First-principles data

1. tetragonal Rh8CuNi in P4/mmm, P = 4 GPa: DFT (r2SCAN) cell length a 2.676 Å, c lattice constant 18.27 Å, theoretical density 12.00 g/cm3, average nearest-neighbor distance 2.610 Å, shortest center-to-vertex distance in the Rh coordination polyhedron 2.543 Å, largest Rh–ligand distance in the first coordination shell 2.681 Å
2. MgNi4Ga3 in R-3m, at 8 GPa: DFT (r2SCAN) cell length a 4.044 Å, c lattice constant 19.78 Å, theoretical density 8.327 g/cm3, average nearest-neighbor distance 2.422 Å, shortest center-to-vertex distance in the Ga coordination polyhedron 2.370 Å, largest Ga–ligand distance in the first coordination shell 2.901 Å
3. Y2NiZn in P21/m: DFT (r2SCAN) cell length a 5.824 Å, unit cell dimension b 4.394 Å, c lattice constant 7.312 Å, theoretical density 5.802 g/cm3, average nearest-neighbor distance 2.755 Å, cell angle beta (conventional cell) 112.6 deg
4. W2MoSe6 in P-6m2, +0.75% biaxial strain in the (0001) plane: HSE06+D3 cell length a 3.289 Å, c lattice constant 20.21 Å, theoretical density 8.220 g/cm3, average nearest-neighbor distance 2.517 Å, shortest center-to-vertex distance in the W coordination polyhedron 2.519 Å, largest W–ligand distance in the first coordination shell 2.519 Å